DFT results

CdZn3SO3 (space group Pm)
functional: PBEsol
average bond length from O to its 4 closest atoms: 2.050 angstrom
average bond length from S to its 4 closest atoms: 2.351 angstrom

Lu2OS5Y2 (space group C2)
functional: r2SCAN
average bond length from O to its 4 closest atoms: 2.359 angstrom
average bond length from S to its 4 closest atoms: 2.715 angstrom

Y2Lu2SO5 (space group C2)
functional: r2SCAN
average bond length from O to its 4 closest atoms: 2.324 angstrom
average bond length from S to its 4 closest atoms: 2.648 angstrom

Hf5N5O2 (space group C2/m)
functional: r2SCAN
average bond length from O to its 4 closest atoms: 2.166 angstrom

Cd2Mg2O5SZn2 (space group Cm)
functional: PBE
average bond length from O to its 4 closest atoms: 2.114 angstrom
average bond length from S to its 4 closest atoms: 2.334 angstrom

Mg2CdZnS3O (space group Pm)
functional: PBEsol
average bond length from O to its 4 closest atoms: 2.128 angstrom
average bond length from S to its 4 closest atoms: 2.408 angstrom